Calculated properties

YTi2N3 [I4/mmm] was studied in MS0, where its electronic DOS in a window of about ±0.2 eV centered on the Fermi energy equals 0.386 states/eV per atom.
Within MS0, LaAgInGa₂ [Imm2, no. 44] is found to have an electronic DOS in a window of about ±0.2 eV centered on the Fermi energy of 0.280 states/eV per atom.
Ti₂Mg [Cmcm, no. 63] (in the Ti₂In lattice) was studied in GGA-PBEsol, where its electronic DOS in a window of about ±0.2 eV centered on the Fermi energy equals 1.459 states/eV per atom.
Within WC, LuMo₅ [P4/mmm, no. 123] (+1% uniaxial deformation along [100], cell otherwise fixed) is found to have an electronic DOS in a window of about ±0.2 eV centered on the Fermi energy of 0.775 states/eV per atom.
Within r2SCAN meta-GGA, V2Al3 [C2/m] (+1% uniaxial strain along [001]) is found to have an electronic DOS in a window of about ±0.2 eV centered on the Fermi energy of 0.345 states/eV per atom, an elastic strain energy of 0.759 meV/atom and an applied uniaxial stress (σ > 0 for tension) of 1.752 GPa.
HgCdSn₂Se₄ [C2/m, no. 12] was studied in r²SCAN+rVV10, where its electronic DOS in a window of about ±0.2 eV centered on the Fermi energy equals 0.213 states/eV per atom.
Within r2SCAN meta-GGA, TaWN [P31m, no. 157] (in the TaNbN lattice) is found to have an electronic DOS in a window of about ±0.2 eV centered on the Fermi energy of 0.447 states/eV per atom.
Within HSE06 hybrid DFT, W₂IrPt [I4/mmm, no. 139] is found to have an electronic DOS in a window of about ±0.2 eV centered on the Fermi energy of 0.474 states/eV per atom and an average vF of 6.331 10⁵ m/s.
Within GGA-PBEsol, Ta₂NbC₂Si [I4mm, no. 107] is found to have an electronic DOS in a window of about ±0.2 eV centered on the Fermi energy of 0.260 states/eV per atom, a shear modulus (VRH average) of 105.4 GPa, an E_VRH of 270.8 GPa, an elastic modulus C11 of 420.3 GPa, an elastic modulus C12 of 192.3 GPa and an elastic modulus C13 of 93.41 GPa.
Within revTPSS, MgTi2Rh [P4mm] (at 6 GPa) is found to have an electronic DOS in a window of about ±0.2 eV centered on the Fermi energy of 0.447 states/eV per atom and an average vF of 3.622 10⁵ m/s.
TiTaSi2 [P2/m] was studied in r²SCAN+SOC, where its electronic DOS in a window of about ±0.2 eV centered on the Fermi energy equals 0.696 states/eV per atom and its average vF equals 4.561 10⁵ m/s.
Within r2SCAN meta-GGA, TaMn₄Ru [F-43m, no. 216] (-2% (111) biaxial strain) is found to have an electronic DOS in a window of about ±0.2 eV centered on the Fermi energy of 0.868 states/eV per atom, an elastic strain energy of 16.29 meV/atom and an average in-plane stress (tensile positive) of -11.05 GPa.